Simulation summary

Task: estimate the PBEsol on HSE06 geometries result for a C substitutional on O neighboring a C substitutional on O in corundum (aluminum oxide) (charge -1, spin 1/2, about C1 symmetry, nucleus: Al with 5 O at 1.81 to 2.12 Å and 1 C at 1.99 Å, 1.99 Å from the atom with the most spin) (remark: the isotropic part lacks core polarization).
Answer: isotropic ²⁷Al hyperfine coupling a 15.1 MHz and axial ²⁷Al hyperfine coupling b (A∥ = a + 2b) 2.71 MHz

Q: What does HSE06 give for a Mo substitutional on Al in 2H-aluminum nitride (charge -1, spin 2, about C1 symmetry, nucleus: Al with 4 N at 1.82 to 1.90 Å, 3.19 Å from the atom with the most spin) (remark: the isotropic part lacks core polarization)?
A: The isotropic ²⁷Al hyperfine coupling a is 6.96 MHz and the axial ²⁷Al hyperfine coupling b (A∥ = a + 2b) is -0.49 MHz.